DFT results

Task: estimate the G0W0 from r2SCAN (with r2SCAN's spin-orbit coupling added) result for Ba2Y2Si2O9 [P21/c].
Answer: computed E_g^dir (G0W0+SOC) 7.03 eV and computed energy difference between the lowest direct and fundamental quasiparticle gaps (G₀W₀ including spin–orbit coupling) 0.00 eV